Simulation summary

formula & system & functional & remark & log10 of the uptake rate on TiN(100) over that on SiO2 (150 °C) & log10 of the uptake rate on TiN(100) over that on SiO2 (250 °C) & log10 of the uptake rate on TiN(100) over that on SiO2 (350 °C) \\
\hline
pristine TiN(100) against an amorphous SiO$_{2}$ surface carrying 4.1 OH groups per nm² & initial uptake of RuO4 after the inhibitor HCOOH (100 Pa; a full layer wherever it stays), precursor pressure of 10 Pa & transition-state theory on rev-vdW-DF2//r2SCAN+rVV10 (no better than guessing on published processes) & this method missed its lab check on sticking probabilities; first steps on ideal surfaces, not a film's selectivity; one patch of a glass that a learned potential made; the slab has a lower form; this approach missed its lab check on selectivity; uptake on SiO2 is rough & 3.9 & 3.1 & 2.6 \\